Within r²SCAN, a Zn atom (bonded to 4 O; 3.83 Å from the defect) at an O vacancy holding one H (charge +1; as H on metal; the missing O was bonded to 2 In and 1 Ga; nearest metals Ga at 1.7 Å, In at 2.0 Å, In at 2.4 Å, Ga at 3.3 Å and Zn at 3.8 Å) in a-InGaZnO4 at a low density of 4.75 g/cm³ (remark: such values missed their lab check; a learned potential made the glass) is found to have a ⁶⁷Zn quadrupolar coupling constant C_Q of -27.4 MHz and a quadrupolar asymmetry parameter ηQ of 0.59.